bare Mo(110) versus amorphous Si3N4 with surface densities of 4.3 nm⁻² NH2 and 4.3 nm⁻² NH, initial uptake of bis(acetylacetonato)dioxomolybdenum after the inhibitor aniline (100 Pa; a full layer wherever it stays), precursor pressure of 10 Pa by transition-state theory on r2SCAN+rVV10 (no better than guessing on published processes) (remark: this method missed its lab check on sticking probabilities; first steps on ideal surfaces, not a film's selectivity; one patch of a glass that a learned potential made; the slab has a lower form; this approach missed its lab check on selectivity; uptake on Mo(110) is rough; uptake on Si3N4 may be too low) → orders of magnitude by which uptake on Mo(110) is faster than on Si3N4 at 150 °C -3.8, orders of magnitude by which uptake on Mo(110) is faster than on Si3N4 at 250 °C -3.7